Relaxed structures from a DFT study of SiCl2 adsorbed on Ni-terminated δ-Ni2Si(100) (axes b < a < c) precovered with 5.7 SiCl per nm²

They can include metastable forms and reference structures, such as a clean host or a free molecule. Learned potentials proposed many of the starting structures, and made any amorphous part.

A slab (Cl8Ni48Si31), relaxed in rev-vdW-DF2 with the first 32 atoms held:
87
Lattice="10.2355 0 0 -0.551 10.2207 0 0 0 22.5" pbc="T T F"
Ni 0.311 1.679 6
Ni 7.85 4.234 6
Ni 5.154 6.789 6
Ni 2.457 9.344 6
Ni 4.737 0.949 6.646
Ni 2.041 3.504 6.646
Ni 9.58 6.059 6.646
Ni 6.883 8.614 6.646
Si 9.008 0.055 6.872
Si 6.311 2.61 6.872
Si 3.615 5.165 6.872
Si 0.918 7.72 6.872
Si 2.542 1.332 7.232
Si -0.155 3.887 7.232
Si 7.384 6.443 7.232
Si 4.687 8.998 7.232
Ni 8.507 2.226 7.459
Ni 5.81 4.782 7.459
Ni 3.114 7.337 7.459
Ni 0.417 9.892 7.459
Ni 6.777 0.401 8.104
Ni 4.081 2.956 8.104
Ni 1.384 5.511 8.104
Ni 8.923 8.067 8.104
Ni 0.762 2.154 8.508
Ni 8.3 4.709 8.508
Ni 5.604 7.264 8.508
Ni 2.907 9.819 8.508
Ni 9.268 0.329 9.154
Ni 6.571 2.884 9.154
Ni 3.874 5.439 9.154
Ni 1.178 7.994 9.154
Si 2.295 3.776 9.337
Si 9.837 6.325 9.31
Si 7.134 8.87 9.297
Si 4.976 1.22 9.354
Si 8.763 2.505 9.696
Si 6.075 5.049 9.701
Si 0.672 10.173 9.741
Si 3.364 7.587 9.78
Ni 7.631 6.704 9.948
Ni 4.929 9.265 9.937
Ni 2.793 1.607 9.976
Ni 0.089 4.141 9.951
Ni 9.414 8.515 10.536
Ni 7.215 0.878 10.556
Ni 4.52 3.478 10.604
Ni 1.801 5.957 10.555
Ni 7.846 4.205 11.046
Ni 0.259 1.722 11.062
Ni 5.233 6.705 11.097
Ni 2.425 9.379 11.066
Ni 1.997 3.478 11.604
Ni 9.567 6.044 11.552
Ni 6.869 8.585 11.56
Ni 4.704 0.937 11.688
Si 9.001 0.072 11.756
Si 6.304 2.584 11.758
Si 3.629 5.158 11.976
Si 0.878 7.677 12.091
Ni 3.103 7.319 12.216
Si 4.659 8.939 12.21
Si 2.462 1.255 12.259
Si -0.186 3.893 12.26
Si 7.388 6.379 12.258
Ni 0.342 9.864 12.44
Ni 5.857 4.7 12.63
Ni 8.468 2.283 12.671
Ni 8.908 8.006 12.948
Ni 6.782 0.311 13.024
Ni 1.365 5.496 12.961
Ni 3.934 2.971 13.063
Si 7.601 3.898 13.946
Si 7.125 8.739 14.027
Si 5.069 1.21 14.118
Si 2.17 3.72 14.124
Si 9.575 9.615 14.454
Si 8.389 1.009 14.556
Si 5.402 3.508 14.681
Cl 2.086 5.659 15.154
Cl 8.654 5.041 15.328
Cl 1.176 2.547 15.509
Cl 6.113 7.78 15.549
Cl 4.025 0.144 15.552
Cl 0.163 9.011 16.256
Cl 7.909 1.493 16.524
Cl 4.952 4.248 16.553

A slab (Cl8Ni48Si31), relaxed in rev-vdW-DF2 with the first 32 atoms held:
87
Lattice="10.2355 0 0 -0.551 10.2207 0 0 0 22.5" pbc="T T F"
Ni 0.311 1.679 6
Ni 7.85 4.234 6
Ni 5.154 6.789 6
Ni 2.457 9.344 6
Ni 4.737 0.949 6.646
Ni 2.041 3.504 6.646
Ni 9.58 6.059 6.646
Ni 6.883 8.614 6.646
Si 9.008 0.055 6.872
Si 6.311 2.61 6.872
Si 3.615 5.165 6.872
Si 0.918 7.72 6.872
Si 2.542 1.332 7.232
Si -0.155 3.887 7.232
Si 7.384 6.443 7.232
Si 4.687 8.998 7.232
Ni 8.507 2.226 7.459
Ni 5.81 4.782 7.459
Ni 3.114 7.337 7.459
Ni 0.417 9.892 7.459
Ni 6.777 0.401 8.104
Ni 4.081 2.956 8.104
Ni 1.384 5.511 8.104
Ni 8.923 8.067 8.104
Ni 0.762 2.154 8.508
Ni 8.3 4.709 8.508
Ni 5.604 7.264 8.508
Ni 2.907 9.819 8.508
Ni 9.268 0.329 9.154
Ni 6.571 2.884 9.154
Ni 3.874 5.439 9.154
Ni 1.178 7.994 9.154
Si 4.998 1.207 9.342
Si 2.291 3.772 9.275
Si 9.825 6.328 9.313
Si 7.137 8.882 9.315
Si 8.762 2.506 9.688
Si 6.059 5.057 9.703
Si 3.391 7.597 9.731
Si 0.644 10.17 9.773
Ni 2.802 1.597 9.914
Ni 0.095 4.149 9.94
Ni 7.611 6.695 9.96
Ni 4.952 9.264 9.973
Ni 7.319 0.844 10.625
Ni 4.506 3.478 10.606
Ni 1.862 5.962 10.567
Ni 9.289 8.536 10.563
Ni 7.828 4.223 11.043
Ni 2.495 9.337 11.018
Ni 0.184 1.748 11.125
Ni 5.146 6.705 11.152
Ni 2.035 3.473 11.528
Ni 4.696 0.924 11.65
Ni 9.564 6.037 11.564
Ni 6.871 8.573 11.604
Si 6.295 2.588 11.674
Si 0.884 7.696 11.775
Si 3.617 5.17 12.009
Si 9.003 0.068 12.084
Si 2.462 1.285 12.176
Si -0.191 3.874 12.233
Si 4.602 8.892 12.241
Ni 0.403 9.863 12.214
Si 7.391 6.411 12.264
Ni 3.002 7.325 12.518
Ni 8.413 2.282 12.676
Ni 5.855 4.703 12.662
Ni 1.36 5.455 12.974
Ni 8.934 8.073 13.046
Ni 6.732 0.274 13.059
Ni 3.921 2.959 13.07
Si 7.694 4.086 13.813
Si 4.874 1.133 14.018
Si 2.051 3.681 14.001
Si 7.01 8.664 13.951
Si 1.877 6.991 14.45
Si 7.241 1.784 14.622
Si 5.426 3.514 14.628
Cl 0.064 8.172 14.961
Cl 8.623 5.059 15.394
Cl 1.175 2.619 15.541
Cl 3.954 0.172 15.6
Cl 6.181 7.808 15.632
Cl 2.688 6.848 16.344
Cl 7.92 1.365 16.522
Cl 5.027 4.109 16.559

A slab (Cl8Ni48Si31), relaxed in rev-vdW-DF2 with the first 32 atoms held:
87
Lattice="10.2355 0 0 -0.551 10.2207 0 0 0 22.5" pbc="T T F"
Ni 0.311 1.679 6
Ni 7.85 4.234 6
Ni 5.154 6.789 6
Ni 2.457 9.344 6
Ni 4.737 0.949 6.646
Ni 2.041 3.504 6.646
Ni 9.58 6.059 6.646
Ni 6.883 8.614 6.646
Si 9.008 0.055 6.872
Si 6.311 2.61 6.872
Si 3.615 5.165 6.872
Si 0.918 7.72 6.872
Si 2.542 1.332 7.232
Si -0.155 3.887 7.232
Si 7.384 6.443 7.232
Si 4.687 8.998 7.232
Ni 8.507 2.226 7.459
Ni 5.81 4.782 7.459
Ni 3.114 7.337 7.459
Ni 0.417 9.892 7.459
Ni 6.777 0.401 8.104
Ni 4.081 2.956 8.104
Ni 1.384 5.511 8.104
Ni 8.923 8.067 8.104
Ni 0.762 2.154 8.508
Ni 8.3 4.709 8.508
Ni 5.604 7.264 8.508
Ni 2.907 9.819 8.508
Ni 9.268 0.329 9.154
Ni 6.571 2.884 9.154
Ni 3.874 5.439 9.154
Ni 1.178 7.994 9.154
Si 4.99 1.207 9.34
Si 2.287 3.775 9.331
Si 9.83 6.33 9.299
Si 7.14 8.886 9.331
Si 8.771 2.507 9.686
Si 6.07 5.049 9.695
Si 3.391 7.602 9.731
Si 0.651 10.157 9.779
Ni 2.789 1.594 9.948
Ni 7.609 6.705 9.937
Ni 0.103 4.155 9.955
Ni 4.948 9.265 9.965
Ni 7.293 0.859 10.613
Ni 4.521 3.435 10.568
Ni 1.836 6.035 10.553
Ni 9.331 8.514 10.556
Ni 7.833 4.206 11.032
Ni 0.213 1.762 11.124
Ni 5.198 6.722 11.095
Ni 2.485 9.277 11.069
Ni 9.518 6.057 11.519
Ni 2.033 3.505 11.616
Ni 6.851 8.597 11.614
Ni 4.71 0.895 11.656
Si 6.288 2.582 11.702
Si 3.654 5.151 11.848
Si 8.999 0.067 11.99
Si 0.871 7.678 12.078
Si 2.47 1.29 12.212
Si 10.022 3.863 12.239
Si 7.37 6.429 12.239
Si 4.599 8.89 12.226
Ni 0.392 9.874 12.211
Ni 3.086 7.234 12.507
Ni 5.869 4.708 12.635
Ni 8.412 2.263 12.676
Ni 1.218 5.495 12.881
Ni 3.976 2.954 13.036
Ni 8.912 8.037 12.972
Ni 6.759 0.252 13.099
Si 7.716 4.103 13.788
Si 4.892 1.139 14.024
Si 2.284 3.915 14.135
Si 7.044 8.692 14.094
Si 2.667 6.253 14.458
Si 7.258 1.8 14.637
Si 5.453 3.524 14.614
Cl 8.951 8.783 15.172
Cl 8.659 5.105 15.343
Cl 5.92 7.589 15.438
Cl 3.959 0.191 15.6
Cl 1.313 2.824 15.608
Cl 2.08 7.079 16.261
Cl 5.065 4.156 16.541
Cl 7.913 1.473 16.56

A slab (Cl8Ni48Si31), relaxed in rev-vdW-DF2 with the first 32 atoms held:
87
Lattice="10.2355 0 0 -0.551 10.2207 0 0 0 22.5" pbc="T T F"
Ni 0.311 1.679 6
Ni 7.85 4.234 6
Ni 5.154 6.789 6
Ni 2.457 9.344 6
Ni 4.737 0.949 6.646
Ni 2.041 3.504 6.646
Ni 9.58 6.059 6.646
Ni 6.883 8.614 6.646
Si 9.008 0.055 6.872
Si 6.311 2.61 6.872
Si 3.615 5.165 6.872
Si 0.918 7.72 6.872
Si 2.542 1.332 7.232
Si -0.155 3.887 7.232
Si 7.384 6.443 7.232
Si 4.687 8.998 7.232
Ni 8.507 2.226 7.459
Ni 5.81 4.782 7.459
Ni 3.114 7.337 7.459
Ni 0.417 9.892 7.459
Ni 6.777 0.401 8.104
Ni 4.081 2.956 8.104
Ni 1.384 5.511 8.104
Ni 8.923 8.067 8.104
Ni 0.762 2.154 8.508
Ni 8.3 4.709 8.508
Ni 5.604 7.264 8.508
Ni 2.907 9.819 8.508
Ni 9.268 0.329 9.154
Ni 6.571 2.884 9.154
Ni 3.874 5.439 9.154
Ni 1.178 7.994 9.154
Si 4.993 1.222 9.313
Si 2.293 3.79 9.327
Si 9.852 6.337 9.347
Si 7.149 8.878 9.258
Si 8.755 2.522 9.707
Si 6.079 5.046 9.658
Si 3.384 7.578 9.744
Si 0.65 10.145 9.791
Ni 2.8 1.612 9.905
Ni 7.632 6.687 9.93
Ni 4.941 9.273 9.895
Ni 0.099 4.153 9.956
Ni 7.296 0.86 10.596
Ni 4.509 3.528 10.645
Ni 9.349 8.478 10.571
Ni 1.834 6.039 10.653
Ni 0.175 1.704 11.114
Ni 7.732 4.228 11.14
Ni 5.188 6.617 11.064
Ni 2.457 9.239 11.072
Ni 6.843 8.581 11.486
Ni 4.673 0.898 11.61
Ni 1.991 3.437 11.597
Ni 9.562 6.017 11.586
Si 6.248 2.569 11.716
Si 8.978 0.016 12.059
Si 2.441 1.207 12.121
Si 3.553 5.116 12.052
Si 4.596 8.911 12.121
Si 10.008 3.845 12.233
Si 7.372 6.405 12.223
Si 0.873 7.622 12.26
Ni 0.371 9.812 12.251
Ni 3.17 7.261 12.544
Ni 8.385 2.225 12.657
Ni 5.76 4.852 12.94
Ni 6.739 0.209 13.015
Ni 1.337 5.414 13.033
Ni 8.853 8.034 12.972
Ni 3.927 2.885 13.08
Si 7.673 4.01 13.818
Si 6.706 8.418 13.865
Si 4.87 1.031 13.973
Si 2.013 3.436 14.044
Si 4.938 6.825 14.003
Si 7.236 1.692 14.607
Si 5.404 3.374 14.696
Cl 0.942 2.067 15.176
Cl 1.81 5.181 15.305
Cl 8.369 8.37 15.26
Cl 8.593 4.936 15.428
Cl 3.935 0.015 15.506
Cl 4.52 6.875 16.061
Cl 7.883 1.3 16.519
Cl 4.986 3.64 16.69

A slab (Cl6Ni48Si30), relaxed in rev-vdW-DF2 with the first 32 atoms held:
84
Lattice="10.2355 0 0 -0.551 10.2207 0 0 0 22.5" pbc="T T F"
Ni 0.311 1.679 6
Ni 7.85 4.234 6
Ni 5.154 6.789 6
Ni 2.457 9.344 6
Ni 4.737 0.949 6.646
Ni 2.041 3.504 6.646
Ni 9.58 6.059 6.646
Ni 6.883 8.614 6.646
Si 9.008 0.055 6.872
Si 6.311 2.61 6.872
Si 3.615 5.165 6.872
Si 0.918 7.72 6.872
Si 2.542 1.332 7.232
Si -0.155 3.887 7.232
Si 7.384 6.443 7.232
Si 4.687 8.998 7.232
Ni 8.507 2.226 7.459
Ni 5.81 4.782 7.459
Ni 3.114 7.337 7.459
Ni 0.417 9.892 7.459
Ni 6.777 0.401 8.104
Ni 4.081 2.956 8.104
Ni 1.384 5.511 8.104
Ni 8.923 8.067 8.104
Ni 0.762 2.154 8.508
Ni 8.3 4.709 8.508
Ni 5.604 7.264 8.508
Ni 2.907 9.819 8.508
Ni 9.268 0.329 9.154
Ni 6.571 2.884 9.154
Ni 3.874 5.439 9.154
Ni 1.178 7.994 9.154
Si 4.974 1.22 9.345
Si 2.295 3.776 9.344
Si 9.844 6.326 9.336
Si 7.139 8.87 9.313
Si 8.764 2.502 9.698
Si 6.077 5.053 9.715
Si 0.669 10.167 9.749
Si 3.359 7.576 9.801
Ni 4.93 9.253 9.932
Ni 2.792 1.591 9.985
Ni 0.087 4.141 9.958
Ni 7.633 6.704 9.961
Ni 1.807 5.954 10.529
Ni 7.215 0.879 10.559
Ni 4.502 3.521 10.556
Ni 9.432 8.502 10.551
Ni 7.86 4.198 11.04
Ni 0.258 1.724 11.054
Ni 5.204 6.675 11.117
Ni 2.401 9.357 11.076
Ni 4.693 0.862 11.633
Ni 2.031 3.474 11.582
Ni 9.567 6.03 11.574
Ni 6.856 8.579 11.58
Si 9 0.07 11.75
Si 6.253 2.569 11.762
Ni 3.089 7.282 12.233
Si 0.878 7.644 12.212
Si 4.645 8.896 12.211
Si 2.446 1.306 12.31
Si -0.137 3.85 12.282
Si 3.587 5.097 12.268
Si 7.393 6.38 12.269
Ni 0.346 9.872 12.449
Ni 5.884 4.696 12.6
Ni 8.437 2.287 12.664
Ni 4.04 2.897 12.924
Ni 1.37 5.471 12.902
Ni 6.731 0.318 13.032
Ni 8.9 8.017 12.955
Si 7.579 3.874 13.994
Si 7.126 8.767 14.042
Si 5.009 1.224 14.116
Si 9.563 9.645 14.456
Si 8.348 1.025 14.552
Si 5.357 3.567 14.63
Cl 8.707 5.001 15.335
Cl 3.998 0.187 15.593
Cl 6.148 7.824 15.593
Cl 4.611 4.496 16.311
Cl 0.119 9.075 16.282
Cl 7.896 1.49 16.532
